Task: estimate the r²SCAN+rVV10 result for Ba1 Cu1 Dy1 Te3 in Cmcm.
Answer: D<sub>calc</sub> 6.72 g/cc and energy relative to competing phases -37 meV atom⁻¹

Task: estimate the r²SCAN+rVV10 result for magnesium chloride in Im-3m.
Answer: D<sub>calc</sub> 1.81 g/cc, energy relative to competing phases 466 meV atom⁻¹ and atomisation energy per atom 3.24 eV per atom
When MgCl2 (R-3m) is measured, the cohesive energy is 3.54 eV per atom (heats of formation). When MgCl2 (hexagonal, R-3m) is measured, the density is 2.325 g/cm³ (observed).

Task: estimate the r²SCAN result for CuNbO3F in P-1.
Answer: D<sub>calc</sub> 4.95 g/cc, energy relative to competing phases 27 meV atom⁻¹ and atomisation energy per atom 5.58 eV per atom

Q: What does r²SCAN give for Mn3 O8 Zn2 in P4<sub>3</sub>32?
A: The D<sub>calc</sub> is 5.16 g/cc and the atomisation energy per atom is 4.64 eV per atom.
When Mn3 O8 Zn2 (ordered spinel) is measured, the density is 5.06 g/cm³ (X-ray density).

Q: What does r²SCAN give for Pd4ZnSi in Pnma?
A: The D<sub>calc</sub> is 10.12 g/cc, the energy relative to competing phases is 38 meV atom⁻¹, the atomisation energy per atom is 4.32 eV per atom and the Fermi-level density of states is 0.33 per eV per atom.

Task: estimate the r²SCAN result for Rb2PtAs2 in Cmcm.
Answer: D<sub>calc</sub> 5.53 g/cc, energy relative to competing phases 7 meV atom⁻¹ and atomisation energy per atom 3.19 eV per atom

Q: What does r²SCAN+rVV10 give for ThSc3As4 in Cmmm?
A: The D<sub>calc</sub> is 6.23 g/cc, the energy relative to competing phases is 27 meV atom⁻¹, the atomisation energy per atom is 5.49 eV per atom and the Fermi-level density of states is 0.24 per eV per atom.

Task: estimate the r²SCAN result for Hf7Cu10 in Cmce.
Answer: D<sub>calc</sub> 11.77 g/cc, energy relative to competing phases -25 meV atom⁻¹, atomisation energy per atom 5.10 eV per atom and Fermi-level density of states 0.57 per eV per atom

Q: What does HSE06 give for BaSr3Ti4O12 in Pmm2?
A: The D<sub>calc</sub> is 5.37 g/cc and the energy relative to competing phases is 4 meV atom⁻¹.

Q: What does r²SCAN give for As1 Ga1 Ni2 in P2<sub>1</sub>/c?
A: The D<sub>calc</sub> is 8.11 g/cc, the energy relative to competing phases is 26 meV atom⁻¹, the atomisation energy per atom is 4.09 eV per atom and the Fermi-level density of states is 0.31 per eV per atom.

Q: What does r²SCAN give for Eu1 N1 Ni1 in Pnma?
A: The D<sub>calc</sub> is 7.86 g/cc, the energy relative to competing phases is 18 meV atom⁻¹, the atomisation energy per atom is 4.68 eV per atom and the Fermi-level density of states is 0.71 per eV per atom.

Q: What does r²SCAN+rVV10 give for In15 Re1 S8 Se16 in P1?
A: The D<sub>calc</sub> is 4.35 g/cc, the energy relative to competing phases is 166 meV atom⁻¹ and the atomisation energy per atom is 3.42 eV per atom.

Task: estimate the r²SCAN result for Co3Al2B2 in Cmmm (no spin).
Answer: D<sub>calc</sub> 6.25 g/cc, atomisation energy per atom 5.14 eV per atom and Fermi-level density of states 0.59 per eV per atom

Q: What does r²SCAN give for Al2 Ir3 Ta1 in P-3m1?
A: The D<sub>calc</sub> is 15.23 g/cc, the energy relative to competing phases is 206 meV atom⁻¹, the atomisation energy per atom is 6.82 eV per atom and the Fermi-level density of states is 0.29 per eV per atom.

Task: estimate the r²SCAN result for YRhCd2 in Cmcm.
Answer: D<sub>calc</sub> 8.19 g/cc, energy relative to competing phases 8 meV atom⁻¹, atomisation energy per atom 3.43 eV per atom and Fermi-level density of states 0.54 per eV per atom

Q: What does r²SCAN give for Ir1 Mg1 Y1 in Pnma?
A: The D<sub>calc</sub> is 8.28 g/cc, the energy relative to competing phases is -43 meV atom⁻¹, the atomisation energy per atom is 5.03 eV per atom and the Fermi-level density of states is 0.41 per eV per atom.

Task: estimate the r²SCAN result for ScZr11 in P6/mmm.
Answer: D<sub>calc</sub> 6.20 g/cc, energy relative to competing phases 60 meV atom⁻¹, atomisation energy per atom 5.51 eV per atom and Fermi-level density of states 0.87 per eV per atom

Task: estimate the r²SCAN result for As1 Mo1 Na1 O6 in Pna2<sub>1</sub>.
Answer: D<sub>calc</sub> 4.29 g/cc, energy relative to competing phases 48 meV atom⁻¹ and atomisation energy per atom 4.75 eV per atom

Task: estimate the r²SCAN result for Ca1 Ir2 O6 in P-31m.
Answer: D<sub>calc</sub> 7.46 g/cc, energy relative to competing phases 15 meV atom⁻¹ and atomisation energy per atom 5.11 eV per atom

Task: estimate the r²SCAN+rVV10 result for S4 Sb1 Y6 in Cmcm.
Answer: D<sub>calc</sub> 5.12 g/cc, energy relative to competing phases 9 meV atom⁻¹, atomisation energy per atom 5.69 eV per atom and Fermi-level density of states 0.56 per eV per atom

Q: What does r²SCAN give for Al20 Gd11 In1 O48 in F222?
A: The D<sub>calc</sub> is 5.93 g/cc, the energy relative to competing phases is 5 meV atom⁻¹ and the atomisation energy per atom is 6.64 eV per atom.

Q: What does r²SCAN give for ThCr2Si2-type SrCo2Si2 in I4/mmm?
A: The D<sub>calc</sub> is 5.25 g/cc, the energy relative to competing phases is -10 meV atom⁻¹, the atomisation energy per atom is 4.56 eV per atom and the Fermi-level density of states is 0.31 per eV per atom.

Q: What does r²SCAN give for Gd1 In1 Zn1 in P6<sub>3</sub>/mmc?
A: The D<sub>calc</sub> is 8.15 g/cc, the energy relative to competing phases is 30 meV atom⁻¹, the atomisation energy per atom is 3.16 eV per atom and the Fermi-level density of states is 0.43 per eV per atom.

Task: estimate the r²SCAN result for As7 In8 S32 Tc1 in I-4.
Answer: D<sub>calc</sub> 3.36 g/cc, energy relative to competing phases 107 meV atom⁻¹ and atomisation energy per atom 3.24 eV per atom

Task: estimate the r²SCAN+rVV10 result for Ag3 O8 P2 Sc1 in C2/m.
Answer: D<sub>calc</sub> 5.35 g/cc, energy relative to competing phases 20 meV atom⁻¹ and atomisation energy per atom 5.18 eV per atom

Task: estimate the r²SCAN result for Ba3Ga3N5 in C2/c.
Answer: D<sub>calc</sub> 5.99 g/cc, energy relative to competing phases 8 meV atom⁻¹ and atomisation energy per atom 4.21 eV per atom
Experimentally, it has a density of 6.004 g/cm³ (monoclinic, calculated from X-ray cell).

Task: estimate the r²SCAN+rVV10 result for TbAs3Te6 in P21/m.
Answer: D<sub>calc</sub> 6.36 g/cc and energy relative to competing phases 55 meV atom⁻¹

Q: What does r²SCAN give for strontium orthoborate in Pnnm?
A: The D<sub>calc</sub> is 3.95 g/cc, the energy relative to competing phases is 59 meV atom⁻¹ and the atomisation energy per atom is 6.20 eV per atom.

Task: estimate the r²SCAN+rVV10 result for Cu1 In3 Sb2 Te2 in Cmm2.
Answer: D<sub>calc</sub> 5.82 g/cc, energy relative to competing phases 26 meV atom⁻¹ and atomisation energy per atom 3.06 eV per atom

Task: estimate the r²SCAN+U result for O8 Rb2 V2 Zr1 in P-3.
Answer: D<sub>calc</sub> 3.29 g/cc and energy relative to competing phases 11 meV atom⁻¹

Q: What does r²SCAN give for Nd2Ti2O5Se2 in I4/mmm?
A: The D<sub>calc</sub> is 5.67 g/cc and the energy relative to competing phases is 10 meV atom⁻¹.

Task: estimate the HSEsol result for Li24CoNb7O32 in Cm.
Answer: D<sub>calc</sub> 4.05 g/cc and energy relative to competing phases 27 meV atom⁻¹